DFT results

Task: estimate the DFT (LDA) result for TaScO$_{4}$ [P2$_{1}$] (using the YTaO$_{4}$ cell parameters).
Answer: m$_{e}$* 2.23 m_e

Q: What does DFT-PBE give for tetragonal TiPbO$_{3}$ [P4mm] (+2% (001) biaxial strain)?
A: The m$_{h}$* (harmonic average over directions) is 0.469 m_e.

Q: What does DFT-PBEsol give for LuOF [R$\bar{3}$m]?
A: The cell volume per atom is 13 Å³/atom.

Task: estimate the MACE-MPA-0 (machine-learned potential) result for In$_{2}$CuCoLi$_{4}$ [R3m].
Answer: cell volume per atom 16 Å³/atom

Q: What does DFT-r2SCAN give for GaAlAs2 [P3m1] (+2.4% biaxial strain in the (0001) plane)?
A: The (0001) out-of-plane strain is -0.871 %.

Q: What does DFT (LDA) give for PbSiS4 [P-4m2, #115]?
A: The computed bandgap is 0.4 eV.

Task: estimate the PET-OMAD-S+D3(BJ) (machine-learned potential) result for GaScY$_{2}$N$_{4}$ [P2/m] (remark: without LO-TO splitting).
Answer: highest Γ-point phonon frequency 633 1/cm

Task: estimate the PET-OMAD-S (machine-learned potential) result for NiPtRu$_{2}$ [P2/m].
Answer: cell volume per atom 13 Å³/atom